According to r2SCAN+rVV10, the reaction O-[C4H12NSi]* + WCl5 → O-WCl4* + [C4H12NSi]Cl at a full inhibitor layer of bis(dimethylamino)dimethylsilane (bound by SiMe2(NMe2)2 + H* → SiC4H12N* + C2H7N; 2.1 per nm²) on a-SiO2 with a surface OH coverage of 4.1 per nm² (supercell area of 1.45 nm²) (remark: one patch of a glass that a learned potential made; the slab has a lower form) has a d(Si–Cl) of the reacting pair at the TS of 2.45 Å, a d(W–O) of the reacting pair at the TS of 2.38 Å, a d(Si–O) of the reacting pair at the TS of 2.01 Å and a d(W–Cl) of the reacting pair at the TS of 2.36 Å.